{"compound": "tetragonal Al₂MnTe₄", "space_group": "I-42m", "method": "mTASK", "net magnetization [μB per atom]": 0.0}
{"compound": "rhombohedral Ga₃BP₄", "space_group": "R3m", "method": "GFN1-xTB (tight binding)", "stiffness matrix element C44 [GPa]": 39.01, "Poisson's ratio (Hill)": 0.291, "Vickers hardness (empirical model) [GPa]": 6.067, "polycrystalline longitudinal sound velocity [km s⁻¹]": 6.178, "vt (polycrystal) [km s⁻¹]": 3.352, "Debye temperature from elastic constants [K]": 410.5}